PBEsol+DMFT gives orthorhombic NiSrSO2 in Cmcm a largest long-lived d-shell local moment in the paramagnetic state of 0.000 μ_B and a maximum equal-time d-shell moment of 1.161 μ_B.

hybrid DFT (HSE06) predicts that the rhombohedral AlCrF6(11-20) surface in R-3 (slab thickness = 9.9 Å) has an electron affinity χ of 5.69 eV.

N12 predicts that a neutral vacant Te site (site 2 of 5) in triclinic Bi2Sb4Se4Te5 in P1 (vs. pure elements, 30 atoms/cell) (remark: doubtful: it includes the strain energy of another functional's geometry) has a ΔEf of 1.38 eV.

optPBE-vdW gives GeSeTe in P21/m (remark: doubtful: it includes the strain energy of another functional's geometry) an E_f of -0.08 eV per atom.

hybrid DFT (HSE06) gives TbB6 in Pm-3m a calculated bandgap energy of 0.00 eV.

r2SCAN+rVV10 gives the tetragonal NiIrBaAs2(100) surface in I-4m2 (slab thickness = 4.0 Å) a workfunction of 4.41 eV.

hybrid DFT (HSE06) predicts that cubic AlLuF6 in Fm-3m has an average volume per atom of 15.4 A^3/atom.

HSE06+D3 gives monoclinic ZrHfSSe3 in Cm an a of 14.10 Å, a length of lattice vector b of 3.728 Å, a cell parameter along the c axis of 6.450 Å, a density ρ of 5.931 g cm⁻³, a mean nearest-neighbor separation of 2.599 Å and a conventional-cell β of 117.1 °.